ZrP2O6F2 (P-3m1), holes by r2SCAN+SOC → Seebeck coefficient at 600 K (doping 1e+18 per cm³) 717 μV/K, Seebeck coefficient at 600 K (doping 1e+19 per cm³) 519 μV/K, Seebeck coefficient at 600 K (doping 1e+20 per cm³) 321 μV/K, Seebeck coefficient at 600 K (doping 1e+21 per cm³) 128 μV/K
Ga3AlN4 (Cm), holes by HSE06+SOC → Seebeck coefficient at 600 K (doping 1e+18 per cm³) 727 μV/K, Seebeck coefficient at 600 K (doping 1e+19 per cm³) 529 μV/K, Seebeck coefficient at 600 K (doping 1e+20 per cm³) 333 μV/K, Seebeck coefficient at 600 K (doping 1e+21 per cm³) 152 μV/K
Cl3 Nb1 Se1 (P2/c), n-type conduction by HSE06+SOC → Seebeck coefficient at 600 K (doping 1e+18 per cm³) -677 μV/K, Seebeck coefficient at 600 K (doping 1e+19 per cm³) -479 μV/K, Seebeck coefficient at 600 K (doping 1e+20 per cm³) -283 μV/K, Seebeck coefficient at 600 K (doping 1e+21 per cm³) -98 μV/K
orthorhombic SiP, n-type conduction by r2SCAN+SOC → Seebeck coefficient at 600 K (doping 1e+18 per cm³) -670 μV/K, Seebeck coefficient at 600 K (doping 1e+19 per cm³) -472 μV/K, Seebeck coefficient at 600 K (doping 1e+20 per cm³) -278 μV/K, Seebeck coefficient at 600 K (doping 1e+21 per cm³) -112 μV/K
ilmenite AgSbO3 (R-3), electrons by r2SCAN+SOC (remark: The undoped crystal's own electrons and holes change the coefficient by 10 μV/K or more up to 10¹⁸ per cm³ at 600 K and up to 10¹⁹ at 900 K, and the second set's often at heavier doping and lower temperature too. Those values hang on the gap, and on giving electrons and holes the same relaxation time. r2SCAN usually makes a gap too narrow. HSE06 gives these bands a gap of 1.79 eV) → Seebeck coefficient at 600 K (doping 1e+18 per cm³) -394 μV/K, Seebeck coefficient at 600 K (doping 1e+19 per cm³) -220 μV/K, Seebeck coefficient at 600 K (doping 1e+20 per cm³) -75 μV/K
AgRh(SO4)2 (C2/m), holes by r2SCAN+SOC → Seebeck coefficient at 600 K (doping 1e+18 per cm³) 752 μV/K, Seebeck coefficient at 600 K (doping 1e+19 per cm³) 554 μV/K, Seebeck coefficient at 600 K (doping 1e+20 per cm³) 355 μV/K, Seebeck coefficient at 600 K (doping 1e+21 per cm³) 158 μV/K
CaBiO3 (R3), holes by r2SCAN+SOC → Seebeck coefficient at 600 K (doping 1e+18 per cm³) 757 μV/K, Seebeck coefficient at 600 K (doping 1e+19 per cm³) 559 μV/K, Seebeck coefficient at 600 K (doping 1e+20 per cm³) 361 μV/K, Seebeck coefficient at 600 K (doping 1e+21 per cm³) 164 μV/K
Br5 In1 Sn2 (I4/mcm), free holes by r2SCAN+SOC → Seebeck coefficient at 600 K (doping 1e+18 per cm³) 717 μV/K, Seebeck coefficient at 600 K (doping 1e+19 per cm³) 519 μV/K, Seebeck coefficient at 600 K (doping 1e+20 per cm³) 320 μV/K, Seebeck coefficient at 600 K (doping 1e+21 per cm³) 124 μV/K
Ag5 O4 P1 Te1 (P4/nmm), free holes by HSE06+SOC → Seebeck coefficient at 600 K (doping 1e+18 per cm³) 654 μV/K, Seebeck coefficient at 600 K (doping 1e+19 per cm³) 456 μV/K, Seebeck coefficient at 600 K (doping 1e+20 per cm³) 265 μV/K, Seebeck coefficient at 600 K (doping 1e+21 per cm³) 108 μV/K
F2 O1 Te1 (P21), free holes by HSE06+SOC → Seebeck coefficient at 600 K (doping 1e+18 per cm³) 715 μV/K, Seebeck coefficient at 600 K (doping 1e+19 per cm³) 517 μV/K, Seebeck coefficient at 600 K (doping 1e+20 per cm³) 320 μV/K, Seebeck coefficient at 600 K (doping 1e+21 per cm³) 135 μV/K
Ga1 Si1 Te1 (R-3m), n-type conduction by HSE06+SOC → Seebeck coefficient at 600 K (doping 1e+18 per cm³) -579 μV/K, Seebeck coefficient at 600 K (doping 1e+19 per cm³) -382 μV/K, Seebeck coefficient at 600 K (doping 1e+20 per cm³) -198 μV/K, Seebeck coefficient at 600 K (doping 1e+21 per cm³) -84 μV/K
P1 Rh1 Se1 (P213), free holes by r2SCAN+SOC (remark: The undoped crystal's own electrons and holes change the coefficient by 10 μV/K or more up to 10¹⁸ per cm³ at 900 K, and the second set's often at heavier doping and lower temperature too. Those values hang on the gap, and on giving electrons and holes the same relaxation time. r2SCAN usually makes a gap too narrow. HSE06 gives these bands a gap of 1.79 eV) → Seebeck coefficient at 600 K (doping 1e+18 per cm³) 677 μV/K, Seebeck coefficient at 600 K (doping 1e+19 per cm³) 479 μV/K, Seebeck coefficient at 600 K (doping 1e+20 per cm³) 284 μV/K, Seebeck coefficient at 600 K (doping 1e+21 per cm³) 118 μV/K
6H-ZnS, n-type conduction by r2SCAN+SOC → Seebeck coefficient at 600 K (doping 1e+18 per cm³) -377 μV/K, Seebeck coefficient at 600 K (doping 1e+19 per cm³) -192 μV/K, Seebeck coefficient at 600 K (doping 1e+20 per cm³) -58 μV/K
ordered Ba0.5Ca0.5As (P-62m), n-type conduction by HSE06+SOC → Seebeck coefficient at 600 K (doping 1e+18 per cm³) -484 μV/K, Seebeck coefficient at 600 K (doping 1e+19 per cm³) -401 μV/K, Seebeck coefficient at 600 K (doping 1e+20 per cm³) -213 μV/K, Seebeck coefficient at 600 K (doping 1e+21 per cm³) -31 μV/K
Ba2ZnTeO6 (Fm-3m), holes by HSE06+SOC → Seebeck coefficient at 600 K (doping 1e+18 per cm³) 816 μV/K, Seebeck coefficient at 600 K (doping 1e+19 per cm³) 618 μV/K, Seebeck coefficient at 600 K (doping 1e+20 per cm³) 420 μV/K, Seebeck coefficient at 600 K (doping 1e+21 per cm³) 225 μV/K
Ca2 La1 N4 Ta1 (Pmn21), free holes by HSE06+SOC → Seebeck coefficient at 600 K (doping 1e+18 per cm³) 726 μV/K, Seebeck coefficient at 600 K (doping 1e+19 per cm³) 527 μV/K, Seebeck coefficient at 600 K (doping 1e+20 per cm³) 331 μV/K, Seebeck coefficient at 600 K (doping 1e+21 per cm³) 152 μV/K